Simulation summary

When a Si dangling bond (backed by three N) with P in place of the Si near the interface of Si3N4 on the polar faces of GaN (5.1 Å into the amorphous Si3N4 from interface 2, the N face, (000-1), of GaN against Si3N4) is calculated with HSE06 (remark: one site in one model; this method missed its lab check), the isotropic part of the P-31 hyperfine tensor on the atom with the most spin, charge state -1 is 70.6 MHz.